Within PBE, a cinnabar mercury(II) telluride(10-10) slab in P3_121 (film 6.8 angstroms in thickness) is found to have an average nearest-neighbor distance of 2.756 Å, a separation of the film's two opposite outermost atomic planes of 4.479 Å and a smallest interatomic separation of 2.689 Å.
an Y2Si3N4O3 melilite(100) slab (film 11.4 angstroms in thickness) was studied in PBEsol, where its average nearest-neighbor distance equals 1.755 Å, its separation of the film's two opposite outermost atomic planes equals 10.18 Å and its smallest interatomic separation equals 1.584 Å.
Within PBE, a ferroelectric orthorhombic hafnium(IV) oxide(100) slab (film 7.9 angstroms in thickness) is found to have an average nearest-neighbor distance of 2.009 Å, a separation of the film's two opposite outermost atomic planes of 7.402 Å and a smallest interatomic separation of 1.975 Å.
Within rev-vdW-DF2, a sheet of rhombohedral graphite (C) in R-3m (3 layers) is found to have an average nearest-neighbor distance of 1.423 Å, a height difference Δz between the highest and lowest atoms of 6.691 Å and a mean interlayer spacing ⟨d⟩ of 3.345 Å.
Within PBE+D3(BJ), a two-dimensional crystal of Janus PtSSe (thickness of 4 layers) is found to have an average nearest-neighbor distance of 2.448 Å, a height difference Δz between the highest and lowest atoms of 16.85 Å and a mean interlayer spacing ⟨d⟩ of 4.775 Å.
Within PBE, the (010) surface of BeNi3Al2 in Cmmm (12.0 Å film) is found to have an average nearest-neighbor distance of 2.351 Å, a separation of the film's two opposite outermost atomic planes of 10.19 Å and a smallest interatomic separation of 2.240 Å.
Within PBE+D3(BJ), a two-dimensional crystal of W2SeTe3 in Pm (thickness of 3 layers) is found to have an average nearest-neighbor distance of 2.677 Å, a height difference Δz between the highest and lowest atoms of 17.83 Å and a mean interlayer spacing ⟨d⟩ of 6.827 Å.
a NiCeAs(11-20) slab in P6_3/mmc (film 8.1 angstroms in thickness) was studied in PBEsol, where its average nearest-neighbor distance equals 2.496 Å, its separation of the film's two opposite outermost atomic planes equals 6.373 Å and its smallest interatomic separation equals 2.305 Å.
a Pd3Ir(010) slab in P2_1/m (film 3.9 angstroms in thickness) was studied in PBEsol, where its average nearest-neighbor distance equals 2.547 Å, its separation of the film's two opposite outermost atomic planes equals 2.039 Å and its smallest interatomic separation equals 2.416 Å.
a Fe2GeSi(001) slab in P2_1 (film 4.5 angstroms in thickness) was studied in PBEsol, where its average nearest-neighbor distance equals 2.313 Å, its separation of the film's two opposite outermost atomic planes equals 3.849 Å and its smallest interatomic separation equals 2.295 Å.
a Hf3CN2(001) slab in Immm (film 14.5 angstroms in thickness) was studied in r2SCAN, where its average nearest-neighbor distance equals 2.226 Å, its separation of the film's two opposite outermost atomic planes equals 12.74 Å and its smallest interatomic separation equals 2.139 Å.
A two-dimensional crystal of W3TiTe6S2 was studied in PBEsol, where its average nearest-neighbor distance equals 2.546 Å, its height difference Δz between the highest and lowest atoms equals 3.758 Å, its lattice parameter a equals 6.911 Å, its unit-cell parameter b equals 11.98 Å, its average distance between W and its 6 nearest neighbours equals 2.652 Å and its average distance between Ti and its 6 nearest neighbours equals 2.638 Å.